At the SevenNet-0 (machine-learned potential) level, indium sesquioxide [R-3] shows a B<sub>0</sub> of 117 GPa. As measured, In2O3 (cubic bixbyite, Ia-3) has a bulk modulus of 192.7 GPa (single crystal).

According to PET-OMAD-S (machine-learned potential), ZrVN<sub>2</sub> [R-3m] has a B<sub>0</sub> of 270 GPa.

At the r²SCAN+D3(BJ) level, LaInTe<sub>3</sub> [P3m1] shows a B<sub>0</sub> of 27 GPa.

At the SevenNet-l3i5 (machine-learned potential) level, In<sub>2</sub>GaAl<sub>3</sub>Sb<sub>3</sub>As<sub>3</sub> [Cm] shows a B<sub>0</sub> of 51 GPa.

According to PET-OMat-S (machine-learned potential), ordered Sn<sub>0.3</sub>Si<sub>0.7</sub> [R3m] has a B<sub>0</sub> of 63 GPa.

At the SevenNet-0 (machine-learned potential) level, ordered GaP<sub>0.5</sub>Sb<sub>0.5</sub> [P-4m2] shows a B<sub>0</sub> of 54 GPa.

According to PET-MAD-S 1.6+D3(BJ) (machine-learned potential), InGa<sub>2</sub>AlSe<sub>4</sub> [P3m1] has a B<sub>0</sub> of 34 GPa.

According to MACE-MPA-0 (machine-learned potential), YRu3AlSi [P63/mmc] has a B<sub>0</sub> of 159 GPa.

According to SevenNet-0 (machine-learned potential), In<sub>5</sub>P<sub>3</sub>Bi<sub>2</sub> [I-4m2] (on the lattice of In5P3Sb2) has a B<sub>0</sub> of 46 GPa.

At the SevenNet-l3i5 (machine-learned potential) level, Mn<sub>3</sub>Fe<sub>3</sub>Ge<sub>2</sub> [R-3m] shows a B<sub>0</sub> of 192 GPa.

According to MACE-MPA-0 (machine-learned potential), CaMnSnO4 [Imma] has a B<sub>0</sub> of 121 GPa.

At the RPBE level, KMgSb [P4/nmm] shows a B<sub>0</sub> of 20 GPa.

According to MACE-MPA-0 (machine-learned potential), MnPtPd<sub>2</sub>Co<sub>4</sub> [Pmmm] has a B<sub>0</sub> of 174 GPa.

At the PET-MAD-S 1.6 (machine-learned potential) level, ordered Nb<sub>0.5</sub>Ta<sub>0.5</sub> [Cmmm] (on the lattice of NbW) shows a B<sub>0</sub> of 144 GPa.

At the DFT (PBE) level, In<sub>2</sub>AlAs<sub>3</sub> [I-4m2] shows a B<sub>0</sub> of 54 GPa.

At the SevenNet-l3i5 (machine-learned potential) level, La<sub>2</sub>YLuO<sub>6</sub> [P3m1] shows a B<sub>0</sub> of 126 GPa.